compound	space group	case	functional	remark	result
AuSnBi	P3m1	-	OFR2	-	density of states within about 0.2 eV of the Fermi level 0.465 states/eV per atom; mean Fermi velocity 10.97 10⁵ m/s
YCo2NiGa4	R-3m	-	HSE06 hybrid DFT	-	density of states within about 0.2 eV of the Fermi level 0.372 states/eV per atom
TiSTe	R-3m	-	r2SCAN-L	-	density of states within about 0.2 eV of the Fermi level 0.430 states/eV per atom
In2Sn5	R-3m	-	r2SCAN meta-GGA	doubtful	density of states within about 0.2 eV of the Fermi level 0.423 states/eV per atom
TiSi2-type TiGe2	-	+1% strain applied along the [100] axis	r2SCAN-L	-	density of states within about 0.2 eV of the Fermi level 0.355 states/eV per atom
PtCuAl6	P4/mmm	-	LDA (VWN)	-	density of states within about 0.2 eV of the Fermi level 0.360 states/eV per atom
In3As2Sb	Immm	+1% biaxial strain parallel to (001)	TASK	-	density of states within about 0.2 eV of the Fermi level 0.500 states/eV per atom
TiSnS2Se2	C2/m	+0.8% biaxial strain parallel to (100)	vdW-DF	-	density of states within about 0.2 eV of the Fermi level 0.237 states/eV per atom